[r2SCAN+U] Co4B2S6O25 (P-1): O 2p electron count per atom (filled states) = 4.9, oxygen 2p band centre (filled states only, valence band top at zero) = -3.72 eV
[r2SCAN+U] Cs₅RbZnFeO₅ (Cm, #8): m* of holes at 5° from the normal to (100) = 21 m₀, hole effective mass at 5° from the c axis = 42 m₀